intermediate of the gas-phase reaction Ru(cyclo[CHCHCHCHN])(EtCp) + Si(CH3)(OSiH3)3 → Ru(cyclo[CHCHCHCHN])(CH3) + Si(OSiH3)3(cyclo[C(CH2CH3)CHCHCHCH]), singlet, whose only reacting bonds are the old Ru-C and the new Ru-C; second reactant: a molecular model of a methyl; surface modeled: a low-k organosilicate by ωB97X-D3(BJ) → Ru-C distance (bond that the reaction breaks) 2.20 Å, Ru-C Mayer bond order (bond that the reaction breaks) 2.33, Si-C distance (bond that the reaction breaks) 2.60 Å, Si-C Mayer bond order (bond that the reaction breaks) 0.16, Ru-C distance (bond that the reaction forms) 2.15 Å, Ru-C Mayer bond order (bond that the reaction forms) 0.90
product complex of the gas-phase ligand exchange Ru(C2H5)Cp(CO)2 + TiCl4 → RuCpCl(CO)2 + Ti(C2H5)Cl3, singlet by ωB97X-D3(BJ) → Ru-C distance (bond that the reaction breaks) 6.13 Å, Ru-C Mayer bond order (bond that the reaction breaks) 0.00, Ti-Cl distance (bond that the reaction breaks) 2.69 Å, Ti-Cl Mayer bond order (bond that the reaction breaks) 0.37, Ru-Cl distance (bond that the reaction forms) 2.39 Å, Ru-Cl Mayer bond order (bond that the reaction forms) 0.72
the transition state of the gas-phase ligand exchange Ru(EtCp)(dmpd) + AlCl3 → Ru(EtCp)Cl + Al(dmpd)Cl2, singlet path, step 1 of 2; dmpd: 2,4-dimethylpentadienyl by ωB97X-D3(BJ) → Ru-C distance (bond that the reaction breaks) 2.17 Å, Ru-C Mayer bond order (bond that the reaction breaks) 2.21, Al-Cl distance (bond that the reaction breaks) 2.17 Å, Al-Cl Mayer bond order (bond that the reaction breaks) 0.89, Ru-Cl distance (bond that the reaction forms) 2.98 Å, Ru-Cl Mayer bond order (bond that the reaction forms) 0.22